Computed values

formula & system & functional & remark & length of the breaking C-H bond in the transition state [Å] & imaginary frequency of the transition state (magnitude, rigid slab) [cm-1] & net adsorbate charge at the transition state from Bader analysis [e] & ZPE correction to the forward barrier [eV] \\
\hline
surface reaction Mo(C$_{6}$H$_{6}$)(CO)$_{3}$* → Mo(cyclo[CCHCHCHCHCH])(CO)$_{3}$* + H* on Mo(110) with a preadsorbed NH coverage of 9.1 per nm² & cell cross-section 1.75 nm^2 & rev-vdW-DF2 & the barrier may be too high, as the path starts above the reactants' lowest state; counts from the reactant's rearranged layer; the top may be too high, as its layer is in a higher form than the reactant's & 1.46 & 978 & -2.02 & -0.16 \\